amorphous InGaZnO4, O atom (bonded to 3 In and 1 Zn; 3.17 Å from the defect) at an O vacancy holding two H (charge 0; as two H on metals; the missing O was bonded to 2 In and 1 Zn; nearest metals In at 2.0 Å, In at 2.4 Å, Zn at 3.2 Å, Ga at 3.3 Å and Ga at 3.6 Å)
functional: LAK on r2SCAN geometries
remark: such values missed their lab check; a learned potential made the glass
NQCC C_Q for ¹⁷O: -1.94 MHz